crystal & symmetry & theory & result & observed \\
\hline
SrZrO3 & Pnma & r2SCANh & high-frequency dielectric constant ε∞ 4.05; lowest optical phonon frequency ω_opt(Γ) 96 cm^-1; frequency of the highest optical mode at the Γ point (LO–TO splitting included) 800 cm^-1 & - \\
orthorhombic MgSiN2 & Pna21 & r²SCAN & high-frequency dielectric constant ε∞ 4.07; frequency of the lowest-lying optical mode 223 cm^-1; frequency of the highest optical mode at the Γ point (LO–TO splitting included) 1036 cm^-1; reciprocal effective permittivity for polarons (1/ε∞ − 1/ε0) 0.1251 & - \\
LaCuW2O8 & P-1, #2 & HSE06 & high-frequency dielectric constant ε∞ 4.11; lowest optical phonon frequency ω_opt(Γ) 47 cm^-1; frequency of the highest optical mode at the Γ point (LO–TO splitting included) 983 cm^-1 & - \\
Ba3ZnTa2O9 & P-3m1 & r2SCANh & high-frequency dielectric constant ε∞ 4.27; lowest optical phonon frequency ω_opt(Γ) 96 cm^-1; frequency of the highest optical mode at the Γ point (LO–TO splitting included) 827 cm^-1 & - \\
ThGeO4 & I41/a, #88 & r²SCAN & high-frequency dielectric constant ε∞ 4.11; lowest optical phonon frequency ω_opt(Γ) 112 cm^-1; frequency of the highest optical mode at the Γ point (LO–TO splitting included) 803 cm^-1; mean wavenumber of the polar vibrational modes 183 cm^-1 & - \\
Cs4FeMo3O12 & Cc, #9 & HSE06, on the structure from r2SCAN+U & high-frequency dielectric constant ε∞ 2.91 & - \\
chalcopyrite AgGaSe2 & - & r2SCANh & high-frequency dielectric constant ε∞ 7.00; lowest optical phonon frequency ω_opt(Γ) 27 cm^-1; frequency of the highest optical mode at the Γ point (LO–TO splitting included) 270 cm^-1 & electronic permittivity 6.8 (298 K) \\
CsYO2 & P63/mmc, #194 & r2SCANh & high-frequency dielectric constant ε∞ 3.67; lowest optical phonon frequency ω_opt(Γ) 45 cm^-1; frequency of the highest optical mode at the Γ point (LO–TO splitting included) 508 cm^-1 & - \\
TbCuTe2 & P3m1 & r2SCANh & high-frequency dielectric constant ε∞ 9.70; lowest optical phonon frequency ω_opt(Γ) 67 cm^-1; frequency of the highest optical mode at the Γ point (LO–TO splitting included) 178 cm^-1 & - \\
stillwellite-type LaGeBO5 & P31, #144 & r²SCAN & high-frequency dielectric constant ε∞ 3.46; lowest optical phonon frequency ω_opt(Γ) 89 cm^-1; frequency of the highest optical mode at the Γ point (LO–TO splitting included) 1104 cm^-1; ω_min of the polar optical modes 89 cm^-1; birefringence Δn at zero frequency 0.059 & - \\
Mg3Nb2O8 & C2/c, #15 & r2SCAN+U & high-frequency dielectric constant ε∞ 3.92; lowest optical phonon frequency ω_opt(Γ) 109 cm^-1; frequency of the highest optical mode at the Γ point (LO–TO splitting included) 886 cm^-1 & - \\
alpha-Al2O3 & - & r²SCAN & high-frequency dielectric constant ε∞ 3.06; lowest optical phonon frequency ω_opt(Γ) 306 cm^-1; frequency of the highest optical mode at the Γ point (LO–TO splitting included) 906 cm^-1 & electronic permittivity 3.1 (single crystal, 300 K) \\
FeV2O6 & C2/c, #15 & HSE06, on the structure from r2SCAN+U & high-frequency dielectric constant ε∞ 4.30 & - \\
perovskite DyInO3 & - & r²SCAN & high-frequency dielectric constant ε∞ 4.24 & - \\
SrVO2(PO4) & P21/c, #14 & r²SCAN & high-frequency dielectric constant ε∞ 3.46; lowest optical phonon frequency ω_opt(Γ) 61 cm^-1; frequency of the highest optical mode at the Γ point (LO–TO splitting included) 1168 cm^-1 & - \\
Zn2As2O7 & C2/c, #15 & r²SCAN & high-frequency dielectric constant ε∞ 3.37; lowest optical phonon frequency ω_opt(Γ) 79 cm^-1; frequency of the highest optical mode at the Γ point (LO–TO splitting included) 964 cm^-1; mean wavenumber of the polar vibrational modes 196 cm^-1 & - \\
LaSbS3 & P21/c & r²SCAN & high-frequency dielectric constant ε∞ 7.05 & - \\
MgTe2O5 & Pbcn, #60 & r²SCAN & high-frequency dielectric constant ε∞ 4.15; lowest optical phonon frequency ω_opt(Γ) 41 cm^-1; frequency of the highest optical mode at the Γ point (LO–TO splitting included) 816 cm^-1 & - \\
Sb2TeS2 & R3m, #160 & r²SCAN & high-frequency dielectric constant ε∞ 20.58 & - \\
double perovskite Lu2NiMnO6 & - & HSE06, on the structure from r2SCAN+U & high-frequency dielectric constant ε∞ 5.30 & - \\
double perovskite Sm2MgTiO6 & - & r2SCAN+U & high-frequency dielectric constant ε∞ 4.55; frequency of the lowest-lying optical mode 91 cm^-1; frequency of the highest optical mode at the Γ point (LO–TO splitting included) 703 cm^-1; maximum principal refractive index n_max 2.15; largest principal Born effective charge of Ti 5.28 e & - \\
Rb2CdSnS4 & I-42m, #121 & HSEsol & high-frequency dielectric constant ε∞ 4.35; lowest optical phonon frequency ω_opt(Γ) 59 cm^-1; frequency of the highest optical mode at the Γ point (LO–TO splitting included) 381 cm^-1 & - \\
HfVO4 & P2/c & HSE06, on the structure from r2SCAN+U & high-frequency dielectric constant ε∞ 5.36 & - \\
La3Ga5SnO14 & P3, #143 & r²SCAN & high-frequency dielectric constant ε∞ 3.80; lowest optical phonon frequency ω_opt(Γ) 29 cm^-1; frequency of the highest optical mode at the Γ point (LO–TO splitting included) 756 cm^-1; mean wavenumber of the polar vibrational modes 38 cm^-1 & - \\